When Nb<sub>9</sub>FeRu<sub>2</sub> (#12) is calculated with LDA, the cell volume per atom is 16 Å³ per atom.